Calculations on the aqueous cleavage of the Si-O bond of Si(OSiH3)2(CH3)-OSiH3 (a cluster model of a low-k organosilicate) by water (helped by H3PO4) (3 further explicit waters, etchant at 1 mol/L, an alternative to the lowest path found, direct path with no adduct) with ωB97M-V/SMD//B3LYP-D4 (remark: this method missed its lab check) yield a Gibbs energy of activation at 25 °C taken as the largest increase from the reactants or any preceding minimum of 107.0 kJ mol⁻¹.